Computed values

Al2 O7 Si2 (C2/c) by a fit to the RPA's screening (on r2SCAN's bands) -> range-separation parameter μ 1.44 Å⁻¹
Bi1 Ga1 O3 (R3c) by r²SCAN -> hole self-trapping energy 0.46 eV, self-trapped hole (STH) level above E_v 1.23 eV